Simulation summary

With RPBE//rev-vdW-DF2, we obtain for the reaction HfF4* + SiI3* → HfF3* + SiFI3* on HfSi(210) with Si termination (axis convention b < c < a) (remark: an adsorbate has partly split; close to its periodic image, so may depend on the cell's size; a much lower path may exist; only an estimate, as no saddle converged; further bonds break past the saddle) an ETS − EIS, with the reactants adsorbed separately as the initial state of 2.40 eV.